Computed values

compound, system, theory, remark, result
Al2O3/In0.5Ga0.5As(001) stack (cation-terminated substrate), "Ga dangling bond (backed by two As and one O) with added F (charge 0; at the interface; nearest its centre are F at 0.9 Å, Ga at 0.9 Å and O at 2.4 Å) in a stack", PBEsol on HSE06 geometries, atoms' shifts narrowly missed their lab check; one small model of the interface; the alloy is an ordered stand-in, initial-state In 3d binding-energy shift caused by the defect (one atom 4.1 Å from the defect's centre) -0.02 eV; initial-state O 1s binding-energy shift caused by the defect (one atom 4.1 Å from the defect's centre) -0.07 eV; initial-state O 1s binding-energy shift caused by the defect (one atom 4.5 Å from the defect's centre) -0.06 eV; initial-state In 3d binding-energy shift caused by the defect (one atom 4.6 Å from the defect's centre) 0.04 eV; initial-state Al 2p binding-energy shift caused by the defect (one atom 4.6 Å from the defect's centre) -0.21 eV; initial-state Ga 2p binding-energy shift caused by the defect (one atom 4.7 Å from the defect's centre) 0.09 eV
amorphous Al2O3 on amorphous In3GaZn2O8, "In vacancy with added H (charge -2; 2.3 Å into the amorphous In3GaZn2O8 from the interface; nearest its centre are H at 0.8 Å, O at 1.0 Å and Zn at 1.5 Å) in a stack", PBEsol on HSE06 geometries, atoms' shifts narrowly missed their lab check; one small model of the interface; includes a wider rearrangement of the stack; atoms move off their sites, initial-state In 3d binding-energy shift caused by the defect (one atom 2.7 Å from the defect's centre) 0.06 eV; initial-state In 3d binding-energy shift caused by the defect (one atom 2.9 Å from the defect's centre) -0.60 eV; initial-state O 1s binding-energy shift caused by the defect (one atom 3.0 Å from the defect's centre) -0.33 eV; initial-state Zn 2p binding-energy shift caused by the defect (one atom 3.0 Å from the defect's centre) -0.12 eV; initial-state In 3d binding-energy shift caused by the defect (one atom 3.2 Å from the defect's centre) -0.41 eV; initial-state O 1s binding-energy shift caused by the defect (one atom 3.3 Å from the defect's centre) -0.30 eV